r2SCAN meta-GGA run on wurtzite GaN, boron-for-gallium substitution paired with fluorine at an interstitial site (B_Ga–F_i), in its lowest form at each charge (remark: not checked against measurements) finished: defect relaxation volume for q = 0 = 0.8 Å3, slope of the defect formation energy versus biaxial strain in the (001) plane (tensile positive) for charge state 0 = -110 meV/%, lowest slope of formation energy vs. tensile strain among defect orientations, uniaxial stress along [100], charge 0 = -106 meV/%, highest slope of formation energy vs. tensile strain among defect orientations, uniaxial stress along [100], charge 0 = 101 meV/%
r2SCAN meta-GGA run on 4H-SiC, gold at an interstitial site (Au_i), in its lowest form at each charge (remark: not checked against measurements) finished: relaxation volume in charge state -1 with the Fermi level at the valence band maximum = 21.4 Å3, relaxation volume of the defect with charge -1, electron chemical potential at the CBM = 21.0 Å3, gradient of formation energy against tensile biaxial strain, (001) plane, charge -1, p-type limit (E_F at VBM) = -429 meV/%, minimum ∂E_form/∂ε over orientations, uniaxial tension along [100] with lateral relaxation, charge state -1, Fermi level at E_v = -176 meV/%, upper limit over orientations of the formation energy vs. tensile strain slope, uniaxial stress along [100], charge -1, Fermi energy at the valence band edge = -169 meV/%
DD-r2SCAN run on periclase (MgO), sodium-for-magnesium substitution paired with a vacancy on the oxygen sublattice (Na_Mg–V_O), in its lowest form at each charge (remark: not checked against measurements) finished: defect relaxation volume for q = 0 = 5.8 Å3
DFT (PBEsol) run on InGaZnO4 (P2/m, monoclinic), sulfur at an interstitial site (S_i), with its cations ordered, in the lowest form on its migration path (remark: a rival form or path lies close; not checked against measurements) finished: relaxation volume in charge state +2 with the Fermi level at the valence band maximum = 22.3 Å3, relaxation volume of the defect with charge +2, electron chemical potential at the CBM = 28.9 Å3
DD-r2SCAN run on cubic diamond (C), substitutional sulfur (S_C), in its lowest form at each charge finished: relaxation volume in charge state +1 with the Fermi level at the valence band maximum = 8.0 Å3, relaxation volume of the defect with charge +1, electron chemical potential at the CBM = 8.9 Å3, gradient of formation energy against tensile biaxial strain, (001) plane, charge +1, p-type limit (E_F at VBM) = -419 meV/%, minimum ∂E_form/∂ε over orientations, uniaxial tension along [110] with lateral relaxation, charge state +1, Fermi level at E_v = -233 meV/%, upper limit over orientations of the formation energy vs. tensile strain slope, uniaxial stress along [110], charge +1, Fermi energy at the valence band edge = -181 meV/%
r2SCAN meta-GGA run on Ru2Al3 (I4/mmm, tetragonal), nickel-for-aluminum substitution (Ni_Al), the 2a Al site finished: relaxation volume V_rel calculated with a supercell of 245 lattice sites = -2.4 Å3, shortest defect–Ru distance = 2.62 Å, Q_Bader(Ni), defect atom = 0.01 e
DD-r2SCAN run on cubic Y2O3 (Ia-3, cubic), oxygen divacancy (V_O–V_O), in its lowest form at each charge (remark: not checked against measurements) finished: relaxation volume in charge state +1 with the Fermi level at the valence band maximum = 1.8 Å3, relaxation volume of the defect with charge +1, electron chemical potential at the CBM = 6.4 Å3
HSE06 hybrid DFT run on wurtzite AlN, aluminum on the nitrogen site (Al_N), in its lowest form at each charge (remark: not checked against measurements) finished: relaxation volume in charge state -1 with the Fermi level at the valence band maximum = 22.1 Å3, relaxation volume of the defect with charge -1, electron chemical potential at the CBM = 15.1 Å3, gradient of formation energy against tensile biaxial strain, (001) plane, charge -1, p-type limit (E_F at VBM) = -493 meV/%, minimum ∂E_form/∂ε over orientations, uniaxial tension along [100] with lateral relaxation, charge state -1, Fermi level at E_v = -200 meV/%, upper limit over orientations of the formation energy vs. tensile strain slope, uniaxial stress along [100], charge -1, Fermi energy at the valence band edge = -125 meV/%
r2SCAN (VASP) run on Ru (Fm-3m, cubic), Ru-site Os at the (111) ISF finished: ΔV_rel at a site remote from the fault plane = 0.6 Å3
r2SCAN meta-GGA run on Ge-I, zirconium at an interstitial site (Zr_i), in the lowest form on its migration path (remark: this method missed its lab check) finished: relaxation volume in charge state +2 with the Fermi level at the valence band maximum = 26.0 Å3, relaxation volume of the defect with charge +2, electron chemical potential at the CBM = 40.9 Å3
DD-r2SCAN run on HfZrO4 (Pc, monoclinic), vacancy on the hafnium sublattice paired with hydrogen at an interstitial site (V_Hf–H_i), an ordered alloy, in its lowest form at each charge (remark: not checked against measurements) finished: relaxation volume in charge state -1 with the Fermi level at the valence band maximum = 4.8 Å3, relaxation volume of the defect with charge -1, electron chemical potential at the CBM = 2.6 Å3, gradient of formation energy against tensile biaxial strain, (001) plane, charge -1, p-type limit (E_F at VBM) = -6 meV/%, formation energy strain slope, uniaxial tension ∥ [100], q = -1, E_F − E_VBM = 0 = 68 meV/%
r2SCAN meta-GGA run on OsAl (Pm-3m), Cl on Al's site finished: relaxation volume V_rel calculated with a supercell of 216 lattice sites = 3.5 Å3, shortest defect–Os distance = 2.33 Å, distance of the Cl defect atom from the centre of its site = 0.46 Å, Q_Bader(Cl), defect atom = -0.50 e
r2SCAN meta-GGA run on baddeleyite-type HfO2, zirconium-for-hafnium substitution (Zr_Hf), in its lowest form at each charge (remark: not checked against measurements) finished: defect relaxation volume for q = 0 = 0.8 Å3, slope of the defect formation energy versus biaxial strain in the (001) plane (tensile positive) for charge state 0 = -15 meV/%, dE_f/dε (uniaxial stress ∥ [100], tensile ε > 0, q = 0) = -4 meV/%
RPBE run on Au (Fm-3m, cubic), substitutional silicon (Si_Au) (remark: the same calculation in PBEsol missed its lab check) finished: Ω_rel = -2.6 Å3, slope of the defect formation energy versus biaxial strain in the (111) plane (tensile positive) = 12 meV/%, dE_f/dε (uniaxial stress ∥ [100], tensile ε > 0) = 2 meV/%
RPBE run on cubic TaC, titanium-for-tantalum substitution (Ti_Ta) (remark: not checked against measurements) finished: Ω_rel = -1.7 Å3, slope of the defect formation energy versus biaxial strain in the (001) plane (tensile positive) = 55 meV/%, dE_f/dε (uniaxial stress ∥ [100], tensile ε > 0) = 24 meV/%
RPBE run on Al (Fm-3m, cubic), molybdenum–vacancy pair (Mo_Al–V_Al), in the lowest form on its migration path (remark: the same calculation in PBEsol missed its lab check) finished: Ω_rel = -11.0 Å3
HSE06 hybrid DFT run on baddeleyite (ZrO2), carbon-for-oxygen substitution paired with a nitrogen-for-oxygen substitution (C_O–N_O), in its lowest form at each charge (remark: not checked against measurements) finished: relaxation volume in charge state +2 with the Fermi level at the valence band maximum = 2.9 Å3, relaxation volume of the defect with charge +2, electron chemical potential at the CBM = 1.8 Å3
DFT (PBEsol) run on fluorite-type CoSi2 (Fm-3m), In on Co's site (remark: not checked against measurements) finished: Ω_rel = 18.4 Å3, slope of the defect formation energy versus biaxial strain in the (001) plane (tensile positive) = -174 meV/%, dE_f/dε (uniaxial stress ∥ [100], tensile ε > 0) = -54 meV/%
r2SCAN meta-GGA run on L12 Al3Sc, gold-for-aluminum substitution (Au_Al) (remark: not checked against measurements) finished: Ω_rel = 0.9 Å3, biaxial strain coefficient of the defect formation energy ((001) plane, tensile positive), lowest value over all orientations = -30 meV/%, maximum dE_f/dε over defect orientations for biaxial tensile strain in the (001) plane = 3 meV/%, minimum ∂E_form/∂ε over orientations, uniaxial tension along [100] with lateral relaxation = -13 meV/%, strain derivative of the defect formation energy for uniaxial stress along [100] (tensile strain positive), maximum over defect orientations = 15 meV/%
DD-r2SCAN run on wurtzite ZnO, aluminum-for-zinc substitution paired with a vacancy on the zinc sublattice (Al_Zn–V_Zn), in its lowest form at each charge (remark: not checked against measurements) finished: relaxation volume in charge state +1 with the Fermi level at the valence band maximum = 2.1 Å3, relaxation volume of the defect with charge +1, electron chemical potential at the CBM = 4.6 Å3, gradient of formation energy against tensile biaxial strain, (001) plane, charge +1, p-type limit (E_F at VBM) = -4 meV/%, minimum ∂E_form/∂ε over orientations, uniaxial tension along [100] with lateral relaxation, charge state +1, Fermi level at E_v = -9 meV/%, upper limit over orientations of the formation energy vs. tensile strain slope, uniaxial stress along [100], charge +1, Fermi energy at the valence band edge = 3 meV/%
HSE06 hybrid DFT run on zincblende ZnS, oxygen-for-sulfur substitution paired with a vacancy on the sulfur sublattice (O_S–V_S), in the lowest form on its migration path (remark: not checked against measurements) finished: relaxation volume in charge state +2 with the Fermi level at the valence band maximum = 1.6 Å3, relaxation volume of the defect with charge +2, electron chemical potential at the CBM = 21.8 Å3
r2SCAN meta-GGA run on TaSi2 (P6_222, hexagonal), substitutional Cl (Cl_Ta) in the off-centre configuration finished: relaxation volume V_rel calculated with a supercell of 243 lattice sites = 8.3 Å3, shortest defect–Si distance = 2.23 Å, distance of the Cl defect atom from the centre of its site = 0.98 Å, Q_Bader(Cl), defect atom = -0.92 e
HSE06 hybrid DFT run on hexagonal La2O3 (P-3m1), interstitial O, in its lowest form at each charge (remark: not checked against measurements) finished: defect relaxation volume for q = 0 = 14.6 Å3, slope of the defect formation energy versus biaxial strain in the (001) plane (tensile positive) for charge state 0 = -98 meV/%, lowest slope of formation energy vs. tensile strain among defect orientations, uniaxial stress along [100], charge 0 = -49 meV/%, highest slope of formation energy vs. tensile strain among defect orientations, uniaxial stress along [100], charge 0 = -1 meV/%
r2SCAN meta-GGA run on TiSi2 (Cmcm, orthorhombic), carbon-for-silicon substitution (C_Si), the 4c Si site whose nearest neighbor is Si at 2.51 Å (remark: another form has nearly the same energy) finished: relaxation volume V_rel calculated with a supercell of 216 lattice sites = -6.0 Å3, shortest defect–Si distance = 2.08 Å, distance of the C defect atom from the centre of its site = 0.39 Å, Q_Bader(C), defect atom = -1.66 e
r2SCAN meta-GGA run on θ-CuAl2, phosphorus-for-copper substitution (P_Cu) (remark: not checked against measurements) finished: Ω_rel = 3.8 Å3, slope of the defect formation energy versus biaxial strain in the (001) plane (tensile positive) = 29 meV/%, dE_f/dε (uniaxial stress ∥ [100], tensile ε > 0) = 9 meV/%
DFT (PBEsol) run on Ta (Im-3m, cubic), ruthenium–vacancy pair (Ru_Ta–V_Ta), in the lowest form on its migration path (remark: this method missed its lab check) finished: Ω_rel = -13.1 Å3
r2SCAN (VASP) run on Si (Fd-3m, cubic), Bi_Si at the (111) CTB, charge 0, with its carrier, as in a heavily doped crystal finished: ΔV_rel at a site remote from the fault plane = 13.3 Å3
r2SCAN meta-GGA run on IrAl (Pm-3m, cubic), hydrogen at an interstitial site (H_i) finished: relaxation volume V_rel calculated with a supercell of 216 lattice sites = 5.1 Å3, shortest defect–Ir distance = 1.69 Å, Q_Bader(H), defect atom = -0.30 e
DD-r2SCAN run on beta-Si3N4, boron-for-silicon substitution paired with a vacancy on the nitrogen sublattice (B_Si–V_N), in its lowest form at each charge (remark: not checked against measurements) finished: defect relaxation volume for q = 0 = -8.2 Å3, slope of the defect formation energy versus biaxial strain in the (001) plane (tensile positive) for charge state 0 = 150 meV/%, lowest slope of formation energy vs. tensile strain among defect orientations, uniaxial stress along [100], charge 0 = -40 meV/%, highest slope of formation energy vs. tensile strain among defect orientations, uniaxial stress along [100], charge 0 = 156 meV/%
r2SCAN meta-GGA run on beta-Ga2O3 (C2/m), interstitial Zn, in the lowest form on its migration path (remark: a rival form or path lies close; not checked against measurements) finished: relaxation volume in charge state +2 with the Fermi level at the valence band maximum = 15.1 Å3, relaxation volume of the defect with charge +2, electron chemical potential at the CBM = 29.5 Å3
r2SCAN meta-GGA run on α-Al2O3, calcium-for-aluminum substitution (Ca_Al), in its lowest form at each charge (remark: not checked against measurements) finished: defect relaxation volume for q = 0 = 12.4 Å3
r2SCAN meta-GGA run on HfSiO4 (I41/amd), F on O's site next to interstitial H, in its lowest form at each charge (remark: not checked against measurements) finished: defect relaxation volume for q = 0 = 2.3 Å3, slope of the defect formation energy versus biaxial strain in the (001) plane (tensile positive) for charge state 0 = -2 meV/%, lowest slope of formation energy vs. tensile strain among defect orientations, uniaxial stress along [100], charge 0 = -8 meV/%, highest slope of formation energy vs. tensile strain among defect orientations, uniaxial stress along [100], charge 0 = 6 meV/%